1. Cu4B9Se9 (P-1): HSE06 calculated minimum vertical gap between the valence and conduction bands 2.39 eV